[DFT (LDA)] Pt7Ni2 (P-31m), spins ferromagnetic: calculated band gap = 0.00 eV
[DFT (LDA)] hexagonal zirconium(II) oxide, (0001)-plane biaxial strain: +1%: calculated band gap = 0.00 eV
[hybrid DFT (HSE06)] FeB-type titanium monosilicide (Pnma): calculated band gap = 0.00 eV; vs experiment: band gap = 0 eV (metallic, no gap)
[DFT (PBEsol)] Bi2TeO6 (Cmce), under biaxial strain of -3% in the (100) plane, other dimensions fixed: calculated band gap = 1.53 eV
[rVV10] C14H6Mn2O6 (P-1), at 3 gigapascals: calculated band gap = 2.26 eV
[HSE12+SOC] RuNb3C2N2 (P3m1): calculated band gap = 0.00 eV
[mBEEF] CSe2 (carbon diselenide) (Pnma): calculated band gap = 2.29 eV
[DFT (LDA)] C19Cr2Fe3O19Sb2 (P-1), -3% strain along [010], no Poisson relaxation: calculated band gap = 1.64 eV
[DD-PBE0] 2H delafossite copper(I) chromite, +−+− spin arrangement: calculated band gap = 2.60 eV; vs experiment: CuCrO2 (R-3m): band gap = 3.2 eV
[DFT (PBEsol)] Na2CdSiS4 (I-42m): calculated band gap = 1.81 eV
[r2SCAN0] Rb3AlF6 (I4/mmm): calculated band gap = 8.78 eV
[rev-vdW-DF2] SnAu2Br8 (P-1): calculated band gap = 0.00 eV